Computed values

Crystal	Space group	Functional	Result
ScMnRhPd	F-43m	r2SCAN	Bader volume averaged over Sc sites 9.8 Å³; Bader volume averaged over Mn sites 12.2 Å³; Bader volume averaged over Rh sites 20.9 Å³; Bader volume averaged over Pd sites 20.0 Å³
NaV$_4$O$_{10}$	P$\bar{1}$, no. 2	r²SCAN+U	spacing between the uppermost valence band and the next one of like spin 0.00 eV
Pd$_5$Ag$_2$Sn	I4/mmm, no. 139	r2SCAN	imaginary part of the dielectric constant due to interband transitions at 3 eV 10; imaginary part of the dielectric constant due to interband transitions at 5 eV 5.3
Cr4P3	C2/m	r2SCAN	g(E$_F$) 0.44 per eV per atom